crystal & system & functional & remark & result \\
\hline
O at the Σ13 (431)[-111] symmetric tilt grain boundary in bcc Mo & one solute atom per 1.01 nm² & r²SCAN & only its sign was checked against measurements & Rice-Wang change in the work of separation per solute atom (negative if embrittling) (solute at its most stable site on either fracture surface) -1.93 eV; change in the work of separation per area (solute at its most stable site on either fracture surface) -0.31 J/m² \\
H at the Σ9 (111)/(-1-15)[1-10] asymmetric tilt grain boundary in fcc Cu & one solute atom per 1.00 nm² & PBEsol & only its sign in r2SCAN was checked against measurements & Rice-Wang change in the work of separation per solute atom (negative if embrittling) (solute left where the cleavage finds it) -0.58 eV \\
Ni in hcp Ru at the symmetric tilt grain boundary with boundary plane (11-21) and rotation axis [1-100] & one segregated atom for every 0.84 nm² of boundary & PBEsol & only its sign in r2SCAN was checked against measurements & Rice-Wang change in the work of separation per solute atom (negative if embrittling) (solute at its most stable site on either fracture surface) -0.52 eV \\